Compound  Symmetry  Case  Theory  Electron affinity [eV]
MgPbSe₃Sn (112̄0)  P3m1  10.3 Å thin film  DFT-LDA  4.1
strontium dioxide (100)  Immm  10.5 Å thin film  HLE17  1.9
ferruccite (sodium borofluoride)  -  (100) face, 3.4 Å thin film  GGA-PBEsol  1.5
ITeV  P2₁/m  two-dimensional structure, 2 ML  HSEsol  4.6
BaSSe₂ (100)  P4̄2₁m  14.1 Å thin film  GGA-PBEsol  4.1
As₂In₅Sb₃ (010)  Cm  6.7 Å thin film  HSE12  4.2
Mg₂SeTe (112̄0)  R3̄m  6.0 Å thin film  r2SCAN meta-GGA  4.3
BGaNP  C2/m  two-dimensional structure, 2 ML  HSE06+D3  3.6